Calculated properties

the gas-phase protolysis Al(CH3)2Cl + H2O2 → Al(CH3)(OOH)Cl + CH4; CCSD(T)//ωB97X-D3(BJ); ΔH_rxn at 298 K -156.4 kJ/mol